DFT results

With r²SCAN, we obtain for Mg on Hf's site next to a vacancy of O in HfO2 (Pca21) (in its lowest form at each charge) (remark: not checked against measurements) a relaxation volume (charge state -1, electron reservoir at the VBM) of 0.4 Å^3 and a relaxation volume at charge -1, Fermi level at the bottom of the conduction band of -1.4 Å^3.